Computed values

Cm(CO$_3$)F (P$\bar{6}$2m, hexagonal) was studied in r2SCAN, where its abs(m$_s$) on Cm (SOC) equals 6.25 μ_B.
Within r2SCAN+U+rVV10, V$_2$AtCl$_5$ (Pm, monoclinic) is found to have a magnitude of m$_s$(V) with SOC of 1.75 μ_B.